Simulation summary

Calculations on InAs(001) [Pa-3] (11.3 Å slab) with HSE03 yield an ionization potential of 5.01 eV. Measurements on InAs (F-43m) find an ionisation energy of 5.42 eV.